hexagonal MoNbTe4 in P-6m2, hexagonal, neutral Te_{Mo}, 24-atom cell, chemical potentials of the pure elements by rev-vdW-DF2 -> E_f 3.57 eV
La4MgOS6 in P63mc, neutral S vacancy (5-fold site), 24-atom cell, from the pure elements by MACE-MPA-0 (machine-learned potential) -> E_f 3.83 eV
Ti2CN in R-3m, neutral Ti vacancy (next to 6 C), 32-atom cell, from the pure elements by AM05 (remark: doubtful: it includes the strain energy of another functional's geometry) -> E_f 8.32 eV
rhombohedral antimony telluride, neutral Te_{i}, Te-rich chemical potentials, 35 atoms per supercell, biaxial ε_∥ = +3% in (0001) by PBEsol+D3(BJ) (remark: doubtful: it includes the strain energy of another functional's geometry) -> E_f 1.90 eV
InAl2N3 in P63mc, neutral Al vacancy (site 1 of 2), 36-atom cell, from the pure elements by SevenNet-0 (machine-learned potential) -> E_f 8.18 eV
cotunnite-type CaH2 in Pnma, neutral F interstitial, 24-atom cell, Ca-rich by rSCAN (remark: doubtful: it includes the strain energy of another functional's geometry) -> E_f -3.47 eV
trigonal ordered Si0.5Ge0.5 in P3m1, trigonal, neutral v_{Ge} (next to 4 Ge), Ge-rich case, periodic cell with 24 atoms by DFT (PBE) (remark: doubtful) -> E_f 2.24 eV
tetragonal Cu2ZnHfS4 in I-4, tetragonal, neutral Cu_{Hf}, 32-atom cell, chemical potentials of the pure elements by DFT (PBEsol) -> E_f 3.93 eV
A15 Mo3Ge, neutral v_{Mo}, Mo-rich case, periodic cell with 32 atoms by PET-OMat-S (machine-learned potential) -> E_f 1.87 eV
GaAlNAs in P3m1, neutral As-on-Ga antisite, 36-atom cell, from the pure elements by DFT-LDA (remark: doubtful: it includes the strain energy of another functional's geometry) -> E_f 1.80 eV
cubic CrSi (chromium monosilicide) in P2_13, cubic, neutral H_{i}, Cr-rich case, periodic cell with 32 atoms by SevenNet-0 (machine-learned potential) -> E_f 0.09 eV
trigonal ordered Hg0.5Zn0.5S0.5Se0.5 in P3m1, trigonal, neutral S_{Se} (next to 4 Zn), 32-atom cell, chemical potentials of the pure elements by DFT (PBE) (remark: doubtful: it includes the strain energy of another functional's geometry) -> E_f -0.50 eV
Ga5AlP4As2 in P3m1, neutral Ga-on-P antisite (site 4 of 4), 36-atom cell, from the pure elements by DFT (PBE) -> E_f 1.42 eV
monoclinic MgCdZnO3 in Cm, monoclinic, neutral v_{O} (next to 2 Cd, 1 Mg and 1 Zn), 36-atom cell, chemical potentials of the pure elements by DFT (r2SCAN) -> E_f 3.33 eV
tetragonal ordered InP0.5Sb0.5 in P-4m2, tetragonal, neutral In_{P}, 32-atom cell, chemical potentials of the pure elements by MACE-MPA-0 (machine-learned potential) -> E_f 1.26 eV
rhombohedral Mg2AsBr in R3m, rhombohedral, neutral v_{Mg} (3-fold site), 28-atom cell, chemical potentials of the pure elements by DFT (PBEsol) -> E_f 3.11 eV